Calculated properties

Q: What does HSE give for Bi$_2$Ti$_3$ScP$_2$ in No. 164 (P3m1-ordered, unlike-pair fraction 2%) (remark: doubtful: it includes the strain energy of another functional's geometry)?
A: The E$_{rel}$ (reference: P3m1 ordering, 24% unlike pairs) is -12.67 meV per atom.